Computed values

1. Sn6Ru5Fe (space group No. 12): HISS net magnetic moment μ 0.58 Bohr magnetons per atom
2. MgSnF6 (space group P-31c): HSE06 onset of the high-absorption region (α ≥ 10/μm) 8.131 eV, 589 nm reflectivity 2.635 %, index of refraction n for 589 nm light 1.387, extinction coefficient at 589 nm 0.000, index of refraction n for 193 nm light 1.476, extinction coefficient at 193 nm 0.000
3. IrRuY (space group No. 74), -1.2% isotropic strain within the (001) plane: r2SCAN d_max from Ru to its first coordination shell 2.680 Å, strain perpendicular to the (001) plane 1.627 %
4. Al3InP2SbAs (space group No. 8), +1% isotropic strain within the (100) plane: HSE06 conduction-band effective mass 0.16 m0
5. AlNa2H5 (space group No. 123): LDA E_f -0.29 eV atom⁻¹
6. ordered AlP0.75Sb0.25 (space group No. 115), in the Al4As3Sb lattice: PBEsol (remark: doubtful) conduction-band effective mass 0.25 m0
7. Sn2PdAg5 (space group No. 160): PET-OMat-S (machine-learned potential) (remark: without LO-TO splitting) top zone-centre optical mode 135 cm-1
8. Sc5CsS8 (space group No. 12): MACE-MPA-0 (machine-learned potential) E_f -1.90 eV atom⁻¹
9. NiAl2 (space group No. 141): PBEsol atomic volume 13.9 Å3/atom
10. Sn6AuCu3 (space group No. 166), -1% uniaxial strain parallel to [0001]: HSE06 calculated bandgap 0.00 eV
11. BaNa4Y4 (space group I4/mmm): PBEsol atomic volume 34.0 Å3/atom
12. CoMn7 (space group No. 166): PBEsol aggregate shear-wave velocity V_S 2.846 km/s, Debye characteristic temperature from elastic data 430.2 K